Simulation summary

Formula & Symmetry & Case & Theory & Remark & Result \\
\hline
bare platinum (111) substrate & - & band of the symmetric Pt-O stretch of O bonded to three Pt (mixed with the Pt-O stretch of O bonded to Pt and Ru; one mode per cell) at the reacting site after the step RuO4 → RuO3* + O*, simulation cell of 1.1 nm² & rev-vdW-DF2 & the product may have lower forms & mean bond length ⟨r⟩ of the stretching bonds 2.045 Å \\
rupture of the Zr–N linkage of ZrF3-NH2, a molecular model of the oxidised zirconium nitride surface, by the F⁻ anion in aqueous medium & - & 3 extra explicit H2O, [etchant] = 1 M, incoming ligand coordinates to the metal first & LC-ωPBE-D3(BJ)/SMD//B3LYP-D4 & this method missed its lab check; the metal has fewer neighbors than in many solids, so may react far more easily than its film; the metal may hold too few waters; ωB97M-V's barriers on metals are below measured ones & activation free energy at 25 °C (largest rise from the reactants or any earlier minimum) 53.8 kJ/mol; log10 of the per-bond transition state theory rate in s⁻¹ at 25 °C in 1 M etchant 3.4 \\
alpha-Al2O3 & R-3c & Mg on Al's site next to Zn on Al's site, in its lowest form at each charge & HSE & the supercell may bias an open shell's anisotropy; its two charges lie on unlike sites or axes; not checked against measurements & (0/-1) charge transition level above the VBM at -1.5% hydrostatic volume change 0.934 eV; (0/-1) charge transition level above the VBM at +1.5% hydrostatic volume change 0.930 eV; ε(0/-1) − E_VBM at -2% biaxial (001) strain 0.942 eV; ε(0/-1) − E_VBM at +2% biaxial (001) strain 0.711 eV; defect level E(0/-1) − Ev in the most stable orientation, uniaxially stressed along [100] to -1% strain 0.947 eV; defect level E(0/-1) − Ev in the most stable orientation, uniaxially stressed along [100] to +1% strain 0.892 eV \\
Si dangling bond bonded to three C atoms near the interface between nitrided SiO2 and the polar faces of 4H-SiC & - & 0.7 Å into the 4H-SiC from interface 1, the Si face, (0001), of 4H-SiC against nitrided SiO2, total charge 0, reaction: Si-H + HF → Si-F + H2 & RPBE & one path at one site in one model; the products have a lower arrangement; not checked against measurements & energy of the final state with respect to the neutral passivated site alone and a free HF molecule -0.40 eV \\
amorphous ternary oxide containing indium and gallium in a mole ratio of 1 to 5 & - & O atom (bonded to 2 In and 2 Ga at 1.84 to 2.52 Å), non-defective cell, melt-quench realization 3 & LAK on r2SCAN geometries & such values missed their lab check; a learned potential made the glass & electric quadrupole coupling constant C_Q of the O-17 nucleus 3.28 MHz \\
hydroxylated monoclinic HfO2 (001) facet with 7.6 μ-OH groups per nm² & - & Hf atom (bonded to 4 Cl, and to 3 O of the surface) of intact adsorbed HfCl4, coverage 0.95 × 10¹⁴ cm⁻² & r2SCAN on r2SCAN+rVV10 geometries & partly dissociated, with a bond stretched by over 18% & ground-state QTAIM charge of Hf 2.50 e; QTAIM charge of Hf in the presence of the core hole, including the hole's charge 2.53 e; screening electrons gained by the adsorbate with the core hole (Bader count, which overstates charge transfer) 0.36 \\
polar Pca2₁ Hf0.5Zr0.5O2 with cation-site fractions of 9.38% Sc and 9.38% V & - & zero pressure, single Hf13Zr13Sc3V3O64 SQS realization, lowest switching path found with all atoms free to move independently, 32 f.u. & DFT-LDA & not checked against measurements & switching barrier Eb 15.8 meV per formula unit \\
gas-phase dissociative ionization e⁻ + RhCp(CO)(thf) → Rh(CO)(thf) + Cp⁺ + 2 e⁻ & - & thf: tetrahydrofuran & B2GP-PLYP-D3(BJ)//ωB97X-D3(BJ) & not checked against measurements & reaction threshold energy from thermochemistry at 0 K 11.26 eV \\
bare InAs(110) & - & reaction N2H4 → NHNH2* + H* (dissociative adsorption), 1.57 nm² cell & rev-vdW-DF2//r2SCAN+rVV10 & not checked against measurements & E_ads before reaction (negative = bound) -1.08 eV; reaction energy ΔE, separated reactants → product 0.53 eV; reaction energy ΔE, separated reactants → product, at the most favorable site found -0.20 eV \\
bare Ru(0001) & - & band of the W-F stretch of F bonded to Ru and W (the higher in wavenumber of 2 such; one mode per cell) at the reacting site after the step WF6 → WF5* + F*, 1.0 nm² cell & GGA-PBEsol & the product may have lower forms & mean bond length ⟨r⟩ of the stretching bonds 2.024 Å \\
bare Mo(110) slab & - & surface Mo atom (bonded to 10 Mo, and to N of the adsorbate; 0.1 Å above the adsorbate-free surface's top heavy atom) beside intact adsorbed tBuNH2, coverage 0.89 × 10¹⁴ cm⁻² & PBEsol ΔSCF on r2SCAN+rVV10 geometries & its lab check passed, but had no case like this & EB(Mo 3d5/2) (EF = 0, calibrated to one experimental line) 227.81 eV; binding energy offset of the molybdenum 3d5/2 photoemission peak from the substrate's own peak -0.09 eV \\
adsorbate-free Ta(110) surface & - & ordered monolayer of the thiol C11H22S (R-SH → RS* + ½ H2, R = undec-10-enyl), areal density 5.21 nm⁻², 2-molecule supercell & optB88-vdW on rev-vdW-DF2 geometries & this kind of calculation missed its lab check; such changes were mostly too negative; noisy by about 0.05 eV & WF shift vs. uncoated substrate -2.18 eV \\
O2* → 2 O* on Cp-precovered Rh(211) (1.7 Cp/nm²) & - & A = 1.78 nm² & RPBE//rev-vdW-DF2 & the search may have missed a lower arrangement of the layer; the clean surface's value is doubtful; the clean surface's cell may differ in width & ΔΔE_TS (covered − clean, each vs. gas phase) -0.13 eV \\
wurtzite ZnO & P63mc, no. 186 & S_O-Cu_Zn pair, charge +2, spin 1/2, about C1 symmetry, nucleus: O with 1 Cu at 1.82 Å and 3 Zn at 1.97 to 2.03 Å, 1.82 Å from the atom with the most spin, mean of 2 alike & HSE & - & ¹⁷O Fermi contact term -19.3 MHz; ¹⁷O anisotropic HFCC A_aniso (A∥ = A_iso + 2A_aniso) -14.8 MHz; e²qQ/h for ¹⁷O -1.43 MHz; asymmetry parameter η 0.62; local spin population from Voronoi analysis 0.081 electrons; net s-electron spin within the atom's projector augmented-wave sphere 0.003 electrons \\
MgO & Fm-3m & Hg on Mg's site, net spin 1 μB at charge +1 and 0 μB at charge 0 & HISS & - & mass-weighted displacement ΔQ between charge states +1 and 0 1.35 amu^½ Å; ΔR_max between charge states +1 and 0 0.12 Å \\
(110) ZnF2 with one additional ZnF2 unit & - & ligand transfer F* + TiCl4 → Cl* + TiFCl3, which hands Cl to the added Zn atom (originally bonded to 5 F), cell area 1.65 nm² & RPBE//r2SCAN+rVV10 & not checked against measurements & E_ads before reaction (negative = bound) -0.47 eV; energy of reaction from the isolated reactants to the adsorbed products, without desorption -0.47 eV; ΔE_rxn (separated reactants → separated products, lowest-energy surface configuration found) -0.58 eV \\
initial complex of Mo(CH3)3F3 with Al(CH3)3 on the gas-phase ligand-exchange pathway to Mo(CH3)4F2 + Al(CH3)2F & - & singlet state & PW6B95-D3(BJ)//ωB97X-D3(BJ) & not checked against measurements & relative enthalpy at 298 K (vs. separated reactants) -67.8 kJ/mol \\
gaseous Rh(SiH3) & - & name: (silyl)rhodium & binary-encounter-Bethe (BEB) theory on G0W0 levels//ωB97X-D3(BJ) & not checked against measurements & peak total electron-impact ionisation cross-section 12.3 Å²; position of the maximum in the electron ionisation cross-section 63 eV \\
α-cristobalite SiO2 cut along the (101) plane and hydroxylated to 4.9 Q³ Si–OH groups per nm² & - & etch step (*O)3Si(CH3) + CF3(g) → (*O)3Si(CH2•) + CHF3(g) (CF3• taking H), in-plane cell area of 1.63 nm² & HSE06-D3(BJ)//r2SCAN+rVV10 with a CCSD(T) cluster correction & not checked against measurements & adsorption energy E_ads before reaction (negative = exothermic) -0.19 eV; net energy change from isolated reactants to isolated products -0.21 eV; ΔE_rxn from isolated reactants to adsorbed products (before desorption) -0.45 eV; desorption energy E_des of the volatile product 0.24 eV \\
freestanding Hf0.5Zr0.5O2 membrane with (001) faces and 6 cation layers, derived from the antipolar orthorhombic Pbca polymorph & - & hkl for a, b, c = 10.0, 5.2, 5.1 Å, Hf and Zr on alternating planes, no adsorbates, 2 Gd_Hf and 1 V_O in each 53 Å² surface cell, dopants in the first subsurface cation layer & LDA on r2SCAN+rVV10 geometries & not checked against measurements; includes a lasting rearrangement of the host & solution energy with chemical potentials set by bixbyite-type Gd2O3 and m-HfO2 -0.438 eV per Gd; change in vacuum-level offset upon doping (face nearer the dopants minus far face) 1.03 eV \\
defect-free freestanding 1H-MoS2 monolayer with one F atom on it & - & - & rev-vdW-DF2 on r2SCAN+rVV10 geometries & r2SCAN+rVV10 missed the one such barrier measured; bonds of the sheet break open; the atom probably desorbs more easily than it passes; partly strain, at r2SCAN+rVV10's lattice constant & barrier to cross the sheet from the site where it first adsorbs 3.13 eV \\
gaseous IrH3 & - & name: iridium trihydride & binary-encounter-Bethe (BEB) theory on G0W0 levels//ωB97X-D3(BJ) & not checked against measurements & peak total electron-impact ionisation cross-section 9.22 Å²; position of the maximum in the electron ionisation cross-section 66 eV \\
RhSi & Pnma, no. 62 & vacancy-mediated migration of Mo, Rh-site species + V_Rh pair, cell setting with b < a < c & PBEsol on r2SCAN geometries & not checked against measurements & impurity–vacancy binding energy (positive if attractive) 0.21 eV \\
amorphous SiO2 film with TiN(001) top and bottom electrodes and 1.7 × 10¹⁴ cm⁻² of extra oxygen & - & O atom (bonded to 1 Si at 1.62 Å, 1 Al at 1.82 Å and 1 Ti at 2.23 Å; bonded to the added Al; 2.2 Å into the amorphous SiO2 from the electrode's outer plane) at Al on N's site (2.0 Å into the amorphous SiO2 from the electrode's outer plane) in a stack & LAK ΔSCF on r2SCAN geometries & atoms' shifts narrowly missed their lab check; one small model of the interface; atoms move off their sites & EB(O 1s, with defect) − EB(O 1s, same atom without defect) 1.10 eV \\
hexagonal La2O3 & P-3m1 & Ni on La's site, charge -2, spin 1/2, about C1 symmetry, nucleus: La with 7 O at 2.33 to 2.98 Å, 3.51 Å from the atom with the most spin, mean of 2 alike & HSE & hardly checked against measurements for such a metal; the isotropic part lacks core polarization & ¹³⁹La Fermi contact hyperfine coupling -6.48 MHz; ¹³⁹La dipolar hyperfine term A_dip (A∥ = A_iso + 2A_dip) 0.52 MHz \\
wurtzite AlN & P63mc & Be on Al's site next to Ti on Al's site, charge -1, spin 1/2, about Cs symmetry, nucleus: Al with 4 N at 1.85 to 1.92 Å, 3.07 Å from the atom with the most spin, mean of 2 alike & r2SCAN on HSE06 geometries & - & ²⁷Al nuclear quadrupole coupling constant (NQCC) 3.66 MHz; local spin population from Voronoi analysis 0.004 electrons \\
α-quartz GeO2 & P3121, no. 152 & Y_Ge-F_O pair, charge +1, spin 1/2, about C1 symmetry, nucleus: Y with 5 O at 2.00 to 2.76 Å and 1 F at 2.19 Å, part of the defect, 2.63 Å from the atom with the most spin & HSE & - & local spin population from Voronoi analysis -0.005 electrons; net s-electron spin within the atom's projector augmented-wave sphere -0.001 electrons; l = 1 component of the spin population in the atom's PAW sphere -0.002 electrons; Nd↑ − Nd↓ in the atom's PAW sphere -0.006 electrons \\
a single Ge adatom on Re(0001) & - & - & GGA-PBEsol & not checked against measurements & ΔE_ads from the free atom (negative = exothermic) -4.990 eV \\
initially adsorbate-free Al(110) slab with Br added at an areal density of 4.4 nm⁻² & - & recoil ejection of Br from the surface, outermost Br atom with 1 Br-Al bond to the surface, recoil along the outward surface normal, 0.90 nm² cell, 0 K & r2SCAN molecular dynamics & this method missed its lab check on differences between elements' cohesive energies & recoil energy threshold for removal of Br as BrAl 3.77 eV \\
amorphous oxide with a metal composition of In:Ga:Zn = 3:2:1 & - & O atom (neighbours Zn at 1.86 Å (which has 4 O), In at 2.07 Å (5 O), In at 2.09 Å (5 O); 1.98 Å from the defect) at an O vacancy (charge +2; the missing O was bonded to 2 In, 1 Ga and 1 Zn; nearest metals In at 2.5 Å, Zn at 2.5 Å, In at 2.6 Å, Ga at 3.1 Å and Ga at 3.1 Å) & r2SCAN with half a core hole & such values missed their lab check; a learned potential made the glass & O K-edge absorption onset shift relative to the same atom without the defect -0.21 eV; change in oxygen K-edge X-ray absorption centroid energy from that of the same atom without the defect -0.01 eV \\
TiZrPb2O6 & R3m, no. 160 & As_O defect, occupying Wyckoff position 9b, surrounded by 1 zirconium, 1 titanium and 1 lead atoms at 2.19 Å on average & G₀W₀@r2SCAN + r2SCAN relaxation energies & an unsure finite-size correction; the host's gap is unsure; not converged with the cell's size; not checked against measurements & trap level Et − Ev (7+/5+) 1.06 eV \\
γ-InSe (R3m) doped with As on 3.12% of the Se sites (5.3×10²⁰ cm⁻³) & - & bulk layered material, dopants in the neutral charge state, periodically repeated, on the site beside 3 In below the midplane of its layer (along z), pristine-host r2SCAN+rVV10 cell, 3m point symmetry, without SOC & LAK on r2SCAN+rVV10 geometries & not checked against measurements; another form is close in energy, and other methods may prefer it & energy shift upon doping of the lowest component of the split valence band maximum -0.515 eV; spectral weight of the lowest sublevel of the split valence band edge 10 %; dopant-induced energy shift of the second-lowest-lying state split from the valence-band edge 0.147 eV; spectral weight of the second-lowest sublevel of the split valence band edge 88 % \\